r²SCAN gives RbKAuBi (P21/m) an average distance from the Bi site to its 2 nearest neighbors of 2.746 Å.